[DFT-HSE06] 4H-SiC, chlorine–scandium defect pair (Cl_{C}–Sc_{Si}), 4H polytype, charge -1, spin 1/2, on the hexagonal site of C and the quasi-cubic site of Si, about C1 symmetry, nucleus: C with 4 Si at 1.84 to 1.90 Å, 1.84 Å from the atom with the most spin: principal ¹³C hyperfine value (smallest in size) = 29.2 MHz, principal ¹³C hyperfine value (middle in size) = 29.6 MHz, principal ¹³C hyperfine value (largest in size) = 35.1 MHz, core-polarization part of the isotropic ¹³C hyperfine coupling = -0.32 MHz